DFT results

Crystal & Symmetry & System & Theory & Remark & Substitutional energy [eV] \\
\hline
Zr5Si3 & P-31m, no. 162 & Ge_Si, 1/18 substitution & HSE06 & - & 0.01 \\
Al2Cu2PdFeHf2 & Pmm2, no. 25 & Au_Pd, 1/4 substitution & r²SCAN & - & 0.52 \\
TaW5Mo3 & P-1 & Hf substituting for Ta, 1 in 4 & HSE06 & doubtful: it includes the strain energy of another functional's geometry & 0.57 \\
MgHOF & Pnma, no. 62 & Se_O, 1/8 substitution & LDA & doubtful: it includes the strain energy of another functional's geometry & 5.65 \\